DFT results

A Ga-for-Sn substitution complexed with an O-site vacancy in tetragonal rutile SnO$_2$ (charge +1, atom: O with 1 Ga at 1.98 Å and 2 Sn at 2.06 to 2.07 Å, 2.0 Å from the defect) was studied in r2SCAN meta-GGA, where its ground-state Bader charge of O equals -1.28 e and its shift in the QTAIM atomic charge of O from its value in the defect-free crystal equals 0.01 e.

the oxidation of the Ge–Si bond in Ge(OSiH$_3$)$_2$(SiH$_3$)-SiH$_3$ (a cluster model of native-oxide-covered SiGe) by aqueous H$_2$O$_2$ (1 M etchant, 3 extra explicit solvent waters, competing path to the lowest found, oxidation in multiple steps) was studied in ωB97M-V/SMD//B3LYP-D4 (remark: this method missed its lab check; ωB97M-V's barriers for Ge and SiGe are far above those from measured etch rates), where its ΔG‡(25 °C, largest rise from reactants or any earlier minimum) equals 106.5 kJ mol⁻¹.

An O atom (bonded to 2 In and 1 Zn at 1.98 to 2.12 Å) in amorphous InGaZnO$_4$ with a low mass density of 4.75 g cm⁻³ (defect-free quenched configuration #3) was studied in r2SCAN with semicore states (remark: such values missed their lab check; a learned potential made the glass), where its ¹⁷O quadrupolar coupling constant C_Q equals -3.10 MHz.

Within rev-vdW-DF2//r2SCAN+rVV10, the reaction GaCl3(g) + NH2* → NH(GaCl2)* + HCl(g) (exchange with a surface group; the two bonds swap partners) at a surface Ga atom on H-passivated GaN(0001), except at the reaction site (3/4 ML H, with an H-terminated Ga neighbour, 1.05 nm² supercell) (remark: not checked against measurements; the surface rearranged as it relaxed) is found to have an adsorption energy prior to reaction, negative for binding of -2.16 eV, a reaction energy from separated reactants to separated products of -0.21 eV, a reaction energy excluding product desorption (separated reactants to adsorbed products) of -0.55 eV and a ΔE$_{des}$ of the gaseous product of 0.34 eV.

The etch step (*Ge)GeCl3 + HCl(g) → *GeH + GeCl4(g) (HCl breaking the last Ge-Ge back bond; once the site has reacted with 2 HCl) on Ge(111) with one Cl on each top Ge atom (in-plane supercell area: 1.25 nm2) was studied in HSE06-D3(BJ)//r2SCAN+rVV10 with a ωB97M-V cluster correction (remark: not checked against measurements; includes the strain of a crowded layer; other bonds change too), where its reaction energy from the separated reactants to the separated products equals -1.41 eV, its E(adsorbed products) − E(separated reactants) equals -1.96 eV and its energy change on desorption of the gaseous product equals 0.56 eV.

Within rev-vdW-DF2, the reaction Rh(CF3C(O)CC(CF3)O)* → Rh* + CF3C(O)CC(CF3)O* on Rh(111) (remark: this method missed its lab check) is found to have an activation barrier relative to the adsorbed reactant of 0.51 eV.

Within r2SCAN+rVV10, polar orthorhombic (space group No. 29) Hf$_{0.5}$Zr$_{0.5}$O$_2$ co-substituted with La (12.5% of cation sites) and Ce (6.25% of cation sites) plus compensating O-site vacancies (3.12% of O sites) (zero external stress, random alloy modelled by one Hf$_{13}$Zr$_{13}$La$_4$Ce$_2$O$_{62}$ SQS) (remark: not checked against measurements; the polar phase is strongly distorted) is found to have a unit-cell parameter a of 5.277 Å, a b lattice parameter of 5.169 Å and a lattice constant c of 5.173 Å.

Within ωB97X-D3(BJ), the reactant complex of the gas-phase abstraction Ir(acac)(CO)2 + CH3 → Ir(CH3C(O)CHC(CH2)O)(CO)2 + CH4 (doublet; acac: acetylacetonate) is found to have a length of the C–H bond that is cleaved in the reaction of 1.10 Å, a carbon-hydrogen bond order from Mayer analysis for the bond that the reaction breaks of 0.95, a C-H internuclear distance for the bond formed in going from reactants to products of 3.88 Å and a C-H Mayer bond order (bond formed by the reaction) of 0.00.

one Zr atom on free-standing monolayer h-BN with a 21.8° tilt boundary of pentagons and heptagons, with B-B bonds was studied in HSE06+rVV10 on r2SCAN+rVV10 geometries (remark: not checked against measurements; assumes that the spin changes freely), where its ΔE‡ for downward passage through the sheet, relative to the landing site on the upper face equals 2.97 eV and its bottom-to-top penetration barrier (E$_b$) from the as-landed adsorbed state equals 3.48 eV.

a free pair of neutral cobalt and lutetium atoms (spin treatment: unrestricted, state: lowest found) was studied in scalar-relativistic r2SCAN, where its twice the total spin projection (2S_z) at 0.35 Å equals 4, its twice the total spin projection (2S_z) at 0.4 Å equals 4, its twice the total spin projection (2S_z) at 0.45 Å equals 2, its twice the total spin projection (2S_z) at 0.5 Å equals 2, its twice the total spin projection (2S_z) at 0.6 Å equals 2 and its twice the total spin projection (2S_z) at 0.7 Å equals 2.

A Ga atom (bonded to 4 O at 1.82 to 1.94 Å) in amorphous indium gallium zinc oxide with an atomic ratio of In:Ga:Zn = 2:1:1 (defect-free quenched configuration #5) was studied in HSE06 on r2SCAN geometries (remark: such values missed their lab check; a learned potential made the glass), where its C_Q(⁷¹Ga) equals -21.9 MHz.

Within PBE0-D3(BJ)//ωB97X-D3(BJ), gaseous OsH⁻ (triplet, anion of: osmium monohydride) (remark: the singlet is spin-contaminated, so the true gap is probably about twice this; a ground state's spin is unsure) is found to have an E$_{el}$(S = 0) − E$_{el}$(S = 1) of 0.41 eV.

Within r2SCAN meta-GGA, an Au-for-Hf substitution in ordered Hf$_{0.5}$Zr$_{0.5}$O$_2$ (Pc, monoclinic) (polar orthorhombic phase, Hf and Zr in alternate (001) planes, charge -1, atom: Hf with 8 O at 2.03 to 2.48 Å, 4.8 Å from the defect) is found to have a ground-state Bader charge of Hf of 2.66 e and a shift in the QTAIM atomic charge of Hf from its value in the defect-free crystal of 0.00 e.

gaseous TaOI⁺ (cation of: iodooxotantalum) was studied in ωB97M-V//ωB97X-D3(BJ), where its GS spin multiplicity equals 2.

Within HSE06 at r2SCAN's lattice, a vacancy of O next to interstitial H in monoclinic HfO2 (P21/c) (charge +1, at a 3-fold site of O, C1 symmetry) (remark: the H fills the vacancy) is found to have a mean separation of the defect's hydrogen atom from 2 neighbouring hafnium atoms of 2.141 Å.

Within harmonic transition-state theory on r2SCAN+rVV10//rev-vdW-DF2, the decomposition of surface-bound Si$_2$H$_6$ to surface-bound SiH$_3$SiH$_2$ and H on Mo(110) with 5.3 coadsorbed Cl atoms per nm² (periodic surface cell of 1.12 square nanometres) (remark: the same calculation in rev-vdW-DF2 missed its lab check on clean surfaces' barriers; the layer rearranges into a higher form than its reference, and a lower one may exist; an adsorbate has partly split; an adsorbed state may be short-lived) is found to have a base-10 logarithm of the per-site reverse rate constant in s⁻¹ at 300 °C and unit coverages of 13.1.